Computed values

| Compound | Space group | System | Functional | Remark | Result |
|---|---|---|---|---|---|
| L12 ScIr3 | Pm-3m | - | PBEsol | - | DOS within ~0.2 eV of EF 1.011 states/eV per atom; mean carrier speed at the Fermi energy 4.074 10⁵ m/s |
| ordered Si₀.₅Ge₀.₅O₂ | P2₁, no. 4 | (100) surface plane, 8.8 Å thick layer | PBE | - | ionization potential 7.13 eV |
| NaLiBa2Ca4N2 | Amm2 | - | PBE | doubtful: it includes the strain energy of another functional's geometry | ΔE_mix vs. P6̄m2 NaLiBa₆N₂ and P6̄m2 NaLiCa₆N₂ 12.63 meV per atom |
| Ba1 O6 Sc1 Sr1 Ta1 | F4̄3m, no. 216 | - | LDA | doubtful | harmonic mean of the directional hole effective masses 1.212 m_e |